Calculated properties

r2SCAN run on InGa4P4As [R3m], (11-20) surface, 5.9 Å film finished: ionization energy = 5.53 eV